Simulation summary

In₂Mg (space group C2/m); r²SCAN; hyperbolic window width 0.00 eV; mean imaginary part of the interband dielectric function from 800 to 2500 nm 72
Mg14HfBi (space group P-6m2); r²SCAN; hyperbolic window width 0.00 eV; mean imaginary part of the interband dielectric function from 800 to 2500 nm 70
Ga₄YCa₃ (space group P4/mmm); r²SCAN; hyperbolic window width 0.00 eV; mean imaginary part of the interband dielectric function from 800 to 2500 nm 23
Zn₃Mg₂Sc (space group P4/mmm); r²SCAN; hyperbolic window width 0.00 eV; mean imaginary part of the interband dielectric function from 800 to 2500 nm 51
PdRh₄ (space group Immm); r²SCAN; hyperbolic window width 0.00 eV; mean imaginary part of the interband dielectric function from 800 to 2500 nm 82
ZnPtMg (space group Imma); r²SCAN; hyperbolic window width 0.00 eV; mean imaginary part of the interband dielectric function from 800 to 2500 nm 33
Cd₅AuLi₆ (space group Immm); r²SCAN; hyperbolic window width 0.00 eV; mean imaginary part of the interband dielectric function from 800 to 2500 nm 27
AuMnTi₂ (space group P4/mmm); r²SCAN; hyperbolic window width 0.00 eV; mean imaginary part of the interband dielectric function from 800 to 2500 nm 42
Hf3Rh2Zn3 (space group P-62m); r²SCAN; hyperbolic window width 0.00 eV; mean imaginary part of the interband dielectric function from 800 to 2500 nm 57
AlZnPtSr (space group R3m); r²SCAN; hyperbolic window width 0.00 eV; mean imaginary part of the interband dielectric function from 800 to 2500 nm 30
NbZr₅ (space group Cmmm); r²SCAN; hyperbolic window width 0.00 eV; mean imaginary part of the interband dielectric function from 800 to 2500 nm 47
Ga₈Pd₃Ca₃ (space group C2/m); r²SCAN; hyperbolic window width 0.00 eV; mean imaginary part of the interband dielectric function from 800 to 2500 nm 47
Fe₃Mo (space group P4/mmm); r²SCAN; hyperbolic window width 0.00 eV; mean imaginary part of the interband dielectric function from 800 to 2500 nm 48
CoCa₂ (space group I4/mmm); r²SCAN; hyperbolic window width 0.00 eV; mean imaginary part of the interband dielectric function from 800 to 2500 nm 27
La4Ag3Sn (space group I4/mmm); r²SCAN; hyperbolic window width 0.00 eV; mean imaginary part of the interband dielectric function from 800 to 2500 nm 34
AlAgCu₂Sc₄ (space group R3̄m); r²SCAN; hyperbolic window width 0.00 eV; mean imaginary part of the interband dielectric function from 800 to 2500 nm 20
BaLi₄ (space group P6₃/mmc); r²SCAN; hyperbolic window width 0.00 eV; mean imaginary part of the interband dielectric function from 800 to 2500 nm 29
Ga₃Au₂Ba (space group C2/m); r²SCAN; hyperbolic window width 0.00 eV; mean imaginary part of the interband dielectric function from 800 to 2500 nm 45
Al₂Pd₅Ge (space group Pbam); r²SCAN; hyperbolic window width 0.00 eV; mean imaginary part of the interband dielectric function from 800 to 2500 nm 39
Al₄IrRuNi₂ (space group R3̄m); r²SCAN; hyperbolic window width 0.00 eV; mean imaginary part of the interband dielectric function from 800 to 2500 nm 24
Al₆YCa (space group Pmm2); r²SCAN; hyperbolic window width 0.00 eV; mean imaginary part of the interband dielectric function from 800 to 2500 nm 41
CuBa₂ (space group I4/mmm); r2SCAN+rVV10; hyperbolic window width 0.00 eV; mean imaginary part of the interband dielectric function from 800 to 2500 nm 24
BaAg2Al2 (space group I4/mmm); r²SCAN; hyperbolic window width 0.00 eV; mean imaginary part of the interband dielectric function from 800 to 2500 nm 27
GaZn₃Mg₂ (space group Cm); r²SCAN; hyperbolic window width 0.00 eV; mean imaginary part of the interband dielectric function from 800 to 2500 nm 37